fcc nickel, substitutional beryllium, 1-in-27 replacement; r2SCAN meta-GGA; substitutional energy: -0.56 eV
In$_2$SnO$_5$(001) surface (Cmcm, orthorhombic), film thickness 5.2 Å; HSE12; calculated E$_g$^dir: 2.706 eV
SnSeTe (Pnma, orthorhombic); HSEsol; calculated band-gap energy: 0.00 eV
NbMo$_6$(0001) surface (R$\bar{3}$m, rhombohedral), film thickness 12.7 Å; r2SCAN meta-GGA; N(E) within ~0.2 eV of E$_F$: 0.886 states/eV per atom